Computed values

We ran harmonic transition-state theory on rev-vdW-DF2 on the reaction cyclo[C(C(C)(CH3))CCC(C)CHCH]* → CH3C(C)C(CC)CHCHCC* on Ru(0001) (remark: this method missed its lab check on barriers) and found that its log10 of the forward rate constant in s⁻¹ at 200 °C is 5.1, its log10 of the forward rate constant in s⁻¹ at 300 °C is 6.5, its log10 of the forward rate constant in s⁻¹ at 400 °C is 7.6 and its base-10 logarithm of the reverse reaction rate constant in s⁻¹ at 300 °C is 4.5.
When Ni lattice sites left vacant at random in Ni₂Si (Pnma) (defect-to-lattice-site ratio 12.0:100, corresponding to 18% of the nickel positions) is calculated with PBEsol, the shortest Si–Si distance is 2.51 Å, the shortest Si–Ni distance is 2.18 Å and the shortest Ni–Ni distance is 2.39 Å.
We ran r²SCAN with spin–orbit coupling + Boltzmann transport with a constant mean free path on Ge₂Ni₂Sr (I4/mmm) (geometry optimized at the r²SCAN level) (remark: the same calculation in r2SCAN missed its lab check) and found that its single-band carrier concentration at 295 K from the absolute value of the mean RH is 24.1 ×10²² cm⁻³ and its μH(295 K) per nm of mean free path is 0.244 cm²/(V s).
When gaseous InH2(OiPr)⁺ (doublet, cation of: dihydrido(isopropoxo)indium) is calculated with ωB97X-D3(BJ), the Hirshfeld charge q(In) is 0.74 e, the Hirshfeld charge per terminal H on the central In atom is -0.06 e, the isopropoxide ligand charge (Hirshfeld) is 0.38 e, the spin population (Hirshfeld) of the indium atom is 0.01, the Hirshfeld Nα − Nβ for each terminal H on the central In is 0.01 and the integrated Hirshfeld spin density on the isopropoxy group is 0.97.
When gaseous GeBr3 (name: tribromogermyl radical) is calculated with ωB97M-V without VV10//ωB97X-D3(BJ), the permanent dipole moment (PDM) is 0.96 D.
We ran r²SCAN with a full core hole on an O atom (neighbours Ga at 1.93 Å (which has 4 O), In at 2.16 Å (5 O), In at 2.17 Å (6 O), In at 2.34 Å (6 O); 2.5 Å from the defect) at an O vacancy (charge 0; the missing O was bonded to 3 In and 1 Ga; nearest metals In at 1.8 Å, In at 2.0 Å, In at 2.2 Å, Ga at 2.4 Å and Ga at 3.3 Å) in InGaZnO₄ with an amorphous structure (remark: such values missed their lab check; a learned potential made the glass) and found that its O K-edge absorption onset shift relative to the same atom without the defect is -0.41 eV and its O K-edge absorption centroid shift relative to the same atom without the defect is -0.16 eV.
We ran ωB97M-V//ωB97X-D3(BJ) on O-atom loss on electron ionization of gaseous NbO(NH₂)₃ (products: Nb(NH₂)₃⁺ + O + 2 e⁻) (remark: not checked against measurements; a structure keeps a stray imaginary mode) and found that its thermochemical threshold Eth(0 K) is 13.60 eV.
We ran HSE06 ΔSCF on r²SCAN+rVV10 geometries on a Zr atom (bonded to 4 Cl, and to 3 N of the surface) of intact adsorbed ZrCl4 on clean β-Si₃N₄(0001) slab (surface coverage 0.67 nm⁻²) (remark: its lab check passed, but had no case like this; the surface is metastable, as it has a lower form; its calibration, in a metal, may not carry over; less sure, as electrons probably drifted into a level that the hole pulls down; less sure for a transition metal in a compound) and found that its Zr 3d5/2 BE (vs. E_vac of the adsorbate-free surface, one-point calibration to experiment) is 187.62 eV.
When defect complex of an oxygen vacancy and an added sulfur atom near the a-Al₂O₃/a-InGaZnO₄ heterointerface (a-InGaZnO₄ side of interface 1, d = 1.5 Å) is calculated with TASK (remark: one site in one model; the glass itself may hold the carrier; the same calculation in HSE06 missed its lab check), the +2/0 CTL referenced to the VBM of amorphous InGaZnO₄ is 0.78 eV.
When an O atom (bonded to 2 In and 2 Zn at 2.03 to 2.26 Å) in amorphous indium gallium zinc oxide with an atomic ratio of In:Ga:Zn = 4:2:3 (non-defective cell, melt-quench realization 4) is calculated with r²SCAN (remark: such values missed their lab check; a learned potential made the glass), the ¹⁷O C_Q is 2.43 MHz and the η (EFG) is 0.83.
When a surface O atom (bonded to H and Al, and to Al of the adsorbate; 0.5 Å below the adsorbate-free surface's top heavy atom) beside intact adsorbed AlEt3 on amorphous Al₂O₃ with 7.2 OH groups/nm² (surface coverage 0.90 nm⁻²) is calculated with HSE06 ΔSCF on r²SCAN+rVV10 geometries (remark: its lab check passed, but had no case like this; one small patch, and a learned potential made the glass; the surface is metastable, as it has a lower form), the O 1s BE (vs. E_vac of the adsorbate-free surface, one-point calibration to experiment) is 537.31 eV and the O 1s binding energy shift relative to the substrate peak is 1.32 eV.
When CuSi₂Zr (P4/nmm) (geometry optimized at the r²SCAN level) is calculated with r²SCAN with spin–orbit coupling, the mean Fermi velocity vF is 5.81 ×10⁵ m/s.
When gaseous CoF(CO)3⁺ (quartet, cation of: tricarbonylfluorocobalt) is calculated with PBE0-D3(BJ)//ωB97X-D3(BJ) (remark: a ground state's spin is unsure), the relative electronic energy of the doublet state (quartet = 0) is 0.24 eV.
We ran LAK on r²SCAN geometries on an O atom (bonded to 4 In; 2.28 Å from the defect) at interstitial H (charge +1; as a hydroxyl; nearest metals In at 2.5 Å, In at 2.5 Å, In at 2.6 Å, In at 2.7 Å and In at 2.8 Å) in amorphous In2O3 (remark: such values missed their lab check; a learned potential made the glass) and found that its ¹⁷O C_Q is -2.56 MHz.
We ran ωB97X-D3(BJ) on gaseous SnCl2(NEt2) (name: dichloro(diethylamido)tin) and found that its shortest central atom–ligand distance d(Sn–Cl) is 2.401 Å, its maximum centre-to-ligand Sn–Cl distance is 2.411 Å, its distance between the tin and nitrogen atoms is 2.331 Å, its θ(Cl–Sn–Cl) is 97 °, its smallest Cl–Sn–N valence angle is 84 ° and its largest Cl–Sn–N bond angle is 90 °.
We ran r²SCAN on an extra Co atom in amorphous HfSiO4 (charge +2, Fermi level at mid-gap, mean over cells' lowest sites) (remark: not checked against measurements; a learned potential made the glass) and found that its E_sol (ref. bulk Co) is 0.93 eV and its solution energy relative to a free Co atom is -3.69 eV.